{"formula": "(110) Au2Li2Na surface", "sg": "P4/mbm, #127", "xc": "PET-MAD", "transition-state energy for NH3 dissociation (MLIP energies and geometries) [eV]": 0.68, "non-dissociative NH3 adsorption energy for structures optimised and evaluated with a machine-learning interatomic potential [eV]": -0.54, "co-adsorption energy of neighbouring NH3 fragments from a machine-learning interatomic potential at its own optimised geometries [eV]": -1.12}
{"formula": "GdCu2", "sg": "Imma", "case": "(110) surface", "xc": "PET-MAD", "transition-state energy for NH3 dissociation (MLIP energies and geometries) [eV]": -0.74, "non-dissociative NH3 adsorption energy for structures optimised and evaluated with a machine-learning interatomic potential [eV]": -1.32, "co-adsorption energy of neighbouring NH3 fragments from a machine-learning interatomic potential at its own optimised geometries [eV]": -2.07}
{"formula": "ThZnSbN", "sg": "P4/nmm", "case": "(102) surface", "xc": "PET-MAD", "transition-state energy for NH3 dissociation (MLIP energies and geometries) [eV]": -0.43, "non-dissociative NH3 adsorption energy for structures optimised and evaluated with a machine-learning interatomic potential [eV]": -1.06, "co-adsorption energy of neighbouring NH3 fragments from a machine-learning interatomic potential at its own optimised geometries [eV]": -0.94}
{"formula": "(102) LaMgSbSn surface", "sg": "P4/nmm, #129", "xc": "PET-MAD", "transition-state energy for NH3 dissociation (MLIP energies and geometries) [eV]": -0.45, "non-dissociative NH3 adsorption energy for structures optimised and evaluated with a machine-learning interatomic potential [eV]": -1.25, "co-adsorption energy of neighbouring NH3 fragments from a machine-learning interatomic potential at its own optimised geometries [eV]": -1.78}
{"formula": "(131) Ga2LaNi surface", "sg": "Cmcm, #63", "xc": "PET-MAD", "transition-state energy for NH3 dissociation (MLIP energies and geometries) [eV]": 0.08, "non-dissociative NH3 adsorption energy for structures optimised and evaluated with a machine-learning interatomic potential [eV]": -0.92, "co-adsorption energy of neighbouring NH3 fragments from a machine-learning interatomic potential at its own optimised geometries [eV]": -1.01}
{"formula": "(11-21) AgLaSi surface", "sg": "P-62m, #189", "xc": "PET-MAD", "transition-state energy for NH3 dissociation (MLIP energies and geometries) [eV]": -0.30, "non-dissociative NH3 adsorption energy for structures optimised and evaluated with a machine-learning interatomic potential [eV]": -0.87, "co-adsorption energy of neighbouring NH3 fragments from a machine-learning interatomic potential at its own optimised geometries [eV]": -1.71}
{"formula": "(111) half-Heusler NiSbZn surface", "xc": "PET-MAD", "transition-state energy for NH3 dissociation (MLIP energies and geometries) [eV]": 0.40, "non-dissociative NH3 adsorption energy for structures optimised and evaluated with a machine-learning interatomic potential [eV]": -0.83, "co-adsorption energy of neighbouring NH3 fragments from a machine-learning interatomic potential at its own optimised geometries [eV]": -0.52}